First-principles data

Formula, Case, Functional, Remark, Film-interior average bond length of nitrogen bound to 4 cations [Å], "Mean Bader charge on N with 4 cation neighbors, film interior [e]"
vacuum-separated ZrO2 (001) slab containing 6 cation planes and constructed from the antipolar orthorhombic structure (space group Pbca), "2 O replaced with 2 NH per face per 53 Å² surface unit cell, indices based on a 10.1 × 5.3 × 5.1 Å unit cell", r2SCAN+rVV10, not checked against measurements, 2.10, -1.62